First-principles data

PtSe2, sheet by PBE -> min. optical phonon freq. at Γ (imag. as negative) 170.0 1/cm